LDA on r²SCAN+rVV10 geometries gives the short-circuited Ru(0001)/Pca2_1-ZrO2(111)/Ru(0001) heterostructure (6 cation planes thick, hcp Ru strained to fit the film, abrupt single-domain model, polarization counted from cubic fluorite, with 1/2 O removed and 1/2 N added for each outermost cation at its top interface, polarized away from the top interface) (remark: not checked against measurements) a change in electron barrier height at the top interface relative to the stoichiometric interface of -0.06 eV.
r²SCAN+rVV10 predicts that the short-circuited W(110)/Pca2_1-Hf0.5Zr0.5O2(001)/W(110) heterostructure (8 cation planes thick, ordered alloy, bcc W strained to fit the film, abrupt single-domain model, polarization counted from cubic fluorite, with Hf in place of all the outermost cations at its top interface, polarized away from the top interface) (remark: not checked against measurements) has a change in electron barrier height at the top interface relative to the stoichiometric interface of -0.06 eV.
TASK on r²SCAN+rVV10 geometries predicts that a wurtzite Al0.67Sc0.33N(0001) film sandwiched between two W(110) electrodes under short-circuit boundary conditions (8 cation planes thick, ordered alloy with zigzag chains of the rarer cation, bcc W strained to fit the film, abrupt single-domain model, with 2/3 N added for each outermost cation at its top interface, polarized toward the top interface) (remark: not checked against measurements) has a change in electron barrier height at the top interface relative to the stoichiometric interface of 0.58 eV.
LDA on r²SCAN+rVV10 geometries predicts that the short-circuited W(110)/Pca2_1-ZrO2(001)/W(110) heterostructure (8 cation planes thick, bcc W strained to fit the film, abrupt single-domain model, polarization counted from cubic fluorite, with 1/2 O removed and 1/2 F added for each outermost cation at its top interface, polarized toward the top interface) (remark: not checked against measurements) has a change in electron barrier height at the top interface relative to the stoichiometric interface of -0.37 eV.
PBEsol on r²SCAN+rVV10 geometries gives a short-circuited CoSi2(001)/Hf0.5Zr0.5O2(001)/CoSi2(001) capacitor with a ferroelectric Pca2_1 film and Si-terminated electrodes (8 cation planes thick, ordered alloy, fluorite-type CoSi2 strained to fit the film, abrupt single-domain model, polarization counted from cubic fluorite, with 1/2 O removed for each outermost cation at its top interface, polarized away from the top interface) (remark: not checked against measurements; the electrode is strained by up to 5.1%) a change in electron barrier height at the top interface relative to the stoichiometric interface of 0.20 eV.
LDA on r²SCAN+rVV10 geometries gives a ferroelectric o-phase (Pca21) ZrO2 (001) layer between two grounded Ti-terminated TiN (111) contacts (8 cation planes thick, rock-salt TiN strained to fit the film, abrupt single-domain model, polarization counted from cubic fluorite, with 1/2 F added for each outermost cation at its top interface, polarized away from the top interface) (remark: not checked against measurements; a band edge is near the Fermi level in r2SCAN+rVV10, so carriers may spill into the film; electrons in the film probably pin an interface's barrier; a band edge is near the Fermi level in r2SCAN+rVV10, so carriers may spill into the film in the reference capacitor; electrons in the film probably pin an interface's barrier in the reference capacitor) a change in electron barrier height at the top interface relative to the stoichiometric interface of -0.07 eV.
r²SCAN+rVV10 predicts that a Pca2_1 Hf0.5Zr0.5O2(111) ferroelectric capacitor with Ir(111) electrodes under short-circuit boundary conditions (6 cation planes thick, ordered alloy, fcc Ir strained to fit the film, abrupt single-domain model, polarization counted from cubic fluorite, with 1/2 O added and 1/2 H added for each outermost cation at its top interface, polarized toward the top interface) (remark: not checked against measurements) has a change in electron barrier height at the top interface relative to the stoichiometric interface of 0.65 eV.
TASK on r²SCAN+rVV10 geometries gives a wurtzite Al0.67Sc0.33N(0001) film sandwiched between two Mo(110) electrodes under short-circuit boundary conditions (8 cation planes thick, ordered alloy with zigzag chains of the rarer cation, bcc Mo strained to fit the film, abrupt single-domain model, with Al in place of all the outermost cations at its top interface, polarized away from the top interface) (remark: not checked against measurements) a change in electron barrier height at the top interface relative to the stoichiometric interface of -0.03 eV.
PBEsol on r²SCAN+rVV10 geometries predicts that a shorted capacitor of polar (Pca21) Hf0.5Zr0.5O2 (001) between O-ended IrO2(100) electrodes (8 cation planes thick, ordered alloy, rutile IrO2 strained to fit the film, abrupt single-domain model, polarization counted from cubic fluorite, with 1 O removed for each outermost cation at its top interface, polarized toward the top interface) (remark: not checked against measurements; some inner layers became tetragonal or distorted; an electrode reconstructed; the reference film became distorted at an interface) has a change in electron barrier height at the top interface relative to the stoichiometric interface of -0.06 eV.
PBEsol on r²SCAN+rVV10 geometries predicts that a shorted capacitor of polar (Pca21) Hf0.5Zr0.5O2 (111) between Ru(0001) electrodes (6 cation planes thick, ordered alloy, hcp Ru strained to fit the film, abrupt single-domain model, polarization counted from cubic fluorite, with Sc in place of all the outermost cations and 1/2 O removed for each outermost cation at its top interface, polarized toward the top interface) (remark: not checked against measurements) has a change in electron barrier height at the top interface relative to the stoichiometric interface of 0.12 eV.
PBEsol on r²SCAN+rVV10 geometries predicts that a ferroelectric o-phase (Pca21) Hf0.5Zr0.5O2 (001) layer between two grounded N-terminated TiN (111) contacts (8 cation planes thick, ordered alloy, rock-salt TiN strained to fit the film, abrupt single-domain model, polarization counted from cubic fluorite, with 1 O removed for each outermost cation at its top interface, polarized toward the top interface) (remark: not checked against measurements; an electrode reconstructed; an electrode reconstructed in the reference capacitor) has a change in electron barrier height at the top interface relative to the stoichiometric interface of -3.36 eV.
r²SCAN+rVV10 predicts that a shorted capacitor of polar (Pca21) HfO2 (001) between Mo(110) electrodes (8 cation planes thick, bcc Mo strained to fit the film, abrupt single-domain model, polarization counted from cubic fluorite, with 1/2 O added for each outermost cation at its top interface, polarized toward the top interface) (remark: not checked against measurements) has a change in electron barrier height at the top interface relative to the stoichiometric interface of -0.71 eV.
PBEsol on r²SCAN+rVV10 geometries gives a shorted capacitor of polar (Pca21) Hf0.5Zr0.5O2 (111) between Pt(111) electrodes (6 cation planes thick, ordered alloy, fcc Pt strained to fit the film, abrupt single-domain model, polarization counted from cubic fluorite, with 1/2 O added and 1/2 H added for each outermost cation at its top interface, polarized toward the top interface) (remark: not checked against measurements; an electrode reconstructed; an electrode reconstructed in the reference capacitor) a change in electron barrier height at the top interface relative to the stoichiometric interface of 0.35 eV.